[r2SCAN meta-GGA] V5Cr4Fe [No. 123]: mean atomic volume = 13 Å³ per atom
[r²SCAN+U] Ni3PdO6 [No. 146]: effective valence band density of states (300 K) = 1.2e+20 per cm³, ΔE to next VB (same spin) = 0.26 eV, ΔE to VB top of opposite spin = 0.76 eV
[r2SCAN meta-GGA] HfZrZn [No. 107]: shear elastic modulus = 57.6 GPa, elastic modulus = 147 GPa, Poisson's ratio σ = 0.28, density = 9.29 g/cm^3, B = 112 GPa, universal anisotropic index = 1.4
[r²SCAN+U] Tl2Cu3RuF12 [No. 12]: E_form = -2.0 eV per atom
[r2SCAN meta-GGA] Sr3Ca12Ag [P4/mmm]: net magnetic moment μ = 0.1 μB per atom
[r2SCAN meta-GGA] La2Pd3Sn2 [No. 12]: R at λ = 450 nm = 51 %, R at λ = 550 nm = 51 %, R at λ = 633 nm = 55 %, R at λ = 650 nm = 56 %
[r2SCAN meta-GGA] BaCuPaS4 [P21/m]: average volume of barium atoms by Bader partitioning = 26.8 Å3, average volume of copper atoms by Bader partitioning = 12.1 Å3, average volume of protactinium atoms by Bader partitioning = 18.9 Å3, average volume of sulfur atoms by Bader partitioning = 26.2 Å3
[r2SCAN meta-GGA] AcFeN2 [No. 152]: largest magnetic moment from the spin density integrated over an atomic sphere = 3.00 μ_B
[r²SCAN+rVV10] CaIn2Sb [No. 123]: ε1 at 633 nm = -19, imaginary part of the dielectric function at 633 nm = 20
[HSE06 hybrid DFT] C30H32N2 [No. 2]: calculated band gap = 4.6 eV
[r²SCAN+U+rVV10] BaMnCl6 [No. 15]: mean atomic volume = 26 Å³ per atom
[r2SCAN meta-GGA] CaLaPdSi2 [No. 12]: N(EF) = 0.47 per eV per atom
[r²SCAN+rVV10] Li3UTe4 [No. 13]: E_form = -1.0 eV per atom
[r²SCAN+U] RbCrV2O7 [No. 13]: dNN(V–O) = 1.60 Å, dNN(Cr–O) = 1.95 Å, dNN(Rb–O) = 2.91 Å
[r²SCAN + SOC] C16H12CdCl2N4O2 [C2/c]: valence-band spin splitting = 0.00 meV, spin-splitting coefficient αVB = 0.00 eV Å, CB spin splitting = 0.00 meV, CB spin-splitting coefficient α = 0.00 eV Å
[r2SCAN meta-GGA] BaSr2CaPd [P4/mmm]: N(EF) = 0.65 per eV per atom
[r²SCAN+rVV10 shifted to the HSE06 gap] Fr2NpO3 [No. 36]: refractive index for 589 nm light polarised parallel to the a-axis = 1.91, refractive index nb at 589 nm = 2.04, refractive index along the c axis at 589 nm = 2.23
[r2SCAN meta-GGA] ZrTa2P [No. 63]: C_abs/V of a small sphere in water (400–700 nm) = 12 μm²/μm³, C_abs/V of a small sphere in water (700–1350 nm) = 4.4 μm²/μm³
[r²SCAN+U] Mg2TaWO6 [No. 146]: electron density-of-states effective mass = 14 mₑ, effective conduction band density of states (300 K) = 1.3e+21 per cm³, E(next same-spin CB) − E(lowest CB) = 0.03 eV, hole eff. mass = 22 mₑ, hole DOS effective mass = 27 mₑ, effective valence band density of states (300 K) = 3.5e+21 per cm³
[r²SCAN+rVV10] Rb3TaS4 [Pnma]: number of 4p electrons per rubidium atom in filled states = 6.0, occupied Rb 4p band centre relative to the VBM = -9.91 eV, number of 5d electrons per tantalum atom in filled states = 3.7, number of 3p electrons per sulfur atom in filled states = 4.9, occupied S 3p band centre relative to the VBM = -1.34 eV
[r²SCAN+rVV10] Ba3SeF3 [No. 148]: bulk modulus divided by modulus of rigidity = 1.96, speed of longitudinal sound waves = 3.84 km s⁻¹, transverse elastic wave velocity vt = 2.12 km s⁻¹, mean sound velocity vm = 2.36 km s⁻¹, ΘD = 233 K, κ_min = 0.49 W/m·K
[r2SCAN meta-GGA] Co3Ir [No. 47]: E_form = 0.0 eV per atom
[r²SCAN+rVV10] C7H6O4S [No. 14]: electron density-of-states effective mass = 6.8 mₑ, effective conduction band density of states (300 K) = 4.4e+20 per cm³, splitting between the lowest and second-lowest conduction bands = 0.00 eV, hole eff. mass = 2.9 mₑ, hole DOS effective mass = 8.5 mₑ, effective valence band density of states (300 K) = 6.2e+20 per cm³
[r2SCAN meta-GGA] Ba2MgAg6Al [No. 166]: Ba 5d PDOS at EF (states/eV/Ba atom) = 0.92, Ag 4d PDOS at EF (states/eV/Ag atom) = 0.040, Al 3p PDOS at EF (states/eV/Al atom) = 0.51